Fr4O17Pa3Si4 in C2/m, No. 12; r²SCAN; electronic density of states N(E_F) with SO coupling 0.38 per eV per atom